Simulation summary

MoSn₂SSe₅ in P3m1, trigonal was studied in DFT (LDA), where its calculated bandgap energy equals 0.0 eV. Within DFT (PBEsol), Hf₅FeZn₄ in P4/mmm, tetragonal is found to have an electronic density of states near the Fermi level (within about 0.2 eV) of 0.434 states/eV per atom, a near-EF spin polarization of 16.83 %, a largest local magnetic moment (spin contribution) of 0.853 μB, a MAE per atom (> 0 for easy axis) of 0.017 meV atom⁻¹, a magnetocrystalline anisotropy energy per unit volume (positive values favor an easy axis) of 0.159 MJ/m³ and an orbital moment m_orb of the most strongly magnetic element of 0.034 μB. CrPt₂ in I4/mmm, tetragonal was studied in rSCAN, where its formation energy per atom equals -0.4 eV per atom. Within hybrid DFT (HSE06), Mo₇Ru in Im3̄m, cubic is found to have a calculated bandgap energy of 0.0 eV. SOBr₂ in P2₁/m, monoclinic was studied in HSE06+BSE, where its Eb (lowest direct exciton) equals 1.380 eV and its first bright exciton energy EX equals 2.363 eV. Within HSE12, SrGeBr₆ in Fm3̄m, cubic is found to have a calculated bandgap energy of 1.7 eV. Within MGGAC, FeNi9Zn2 in P4/mmm (at 2.5 GPa) is found to have an electronic density of states near the Fermi level (within about 0.4 eV) of 0.650 states/eV per atom, a near-EF spin polarization of -50.17 % and a largest local magnetic moment (spin contribution) of 3.182 μB. MgZrF₆ in P4/mmm, tetragonal (ordered P4/mmm structure with 33% unlike-atom pairs) was studied in MACE-MPA-0 (machine-learned potential), where its total energy with respect to the Fm3̄m-ordered phase equals 275.4 meV atom⁻¹.